We ran GGA-PBEsol on ZrGe2O6 in C222 and found that its average electron effective mass is 0.83 m_0.
When Li₂ZrWO₆ in R3, rhombohedral (-4.5% biaxial strain in the (0001) plane) is calculated with GGA-PBE (remark: doubtful), the average electron effective mass is 1.75 m_0.
When ordered AlAs₀.₄Sb₀.₆ in R3m, rhombohedral (on the lattice of Ga5As2Sb3) is calculated with TPSS, the average electron effective mass is 0.12 m_0.
We ran GGA-PBEsol on HfWO5 in I4mm and found that its average electron effective mass is 0.44 m_0.
We ran GGA-PBE on a two-dimensional (2D) nanosheet of Mo₃S₅Te (+2% biaxial strain in its plane) and found that its average electron effective mass is 0.44 m_0.
When ordered In₀.₅Ga₀.₅AlSe₃ in Cm, monoclinic (-1.2% biaxial strain in the (001) plane) is calculated with r²SCAN, the average electron effective mass is 0.28 m_0.
We ran rev-vdW-DF2 on beta-P₄S₅ (-0.75% uniaxial strain along [001]) (remark: doubtful) and found that its average electron effective mass is 0.81 m_0.
We ran WC on a two-dimensional (2D) nanosheet of Bi₂Te₂Se and found that its average electron effective mass is 0.09 m_0.
We ran RPBE on Ba4GaTaO8 in C2/m (+3.6% uniaxial strain along [100]) (remark: doubtful) and found that its average electron effective mass is 1.59 m_0.
We ran GGA-PBE on MgScGaO₄ in R3m, rhombohedral (+1.5% uniaxial strain along [0001]) and found that its average electron effective mass is 0.41 m_0.
When Li₂TaAsO₆ in R3, rhombohedral (+2.4% biaxial strain in the (0001) plane) is calculated with GGA-PBE, the average electron effective mass is 0.67 m_0.
We ran r²SCAN on BaCu₂O₂ in I4₁/amd, tetragonal (-3% biaxial strain in the (100) plane) and found that its average electron effective mass is 0.35 m_0.
When Ba₂TiPbO₆ in Amm2, orthorhombic (-1.5% biaxial strain in the (001) plane) is calculated with TPSS, the average electron effective mass is 0.58 m_0.
We ran LDA on CuAlBr₄ in C2/m, monoclinic and found that its average electron effective mass is 0.71 m_0.
When TiSiO₄ in Cmmm, orthorhombic (+1% biaxial strain in the (001) plane, other dimensions held) is calculated with LDA, the average electron effective mass is 0.80 m_0.
We ran r2SCAN+rVV10 on Ga₃SeS₂ in C2/m, monoclinic (+1.6% biaxial strain in the (010) plane) and found that its average electron effective mass is 0.19 m_0.